crystal & symmetry & functional & ρ$_{calc}$ [g cm⁻³] & formation energy ΔE$_{cp}$ relative to the most competing phases [meV/atom] & cohesive energy [eV atom⁻¹] & DOS at E$_F$ [per eV per atom] \\
\hline
Sn$_3$SbTe$_2$ & #71 & r2SCAN+rVV10 & 6.67 & 23 & 3.17 & 0.42 \\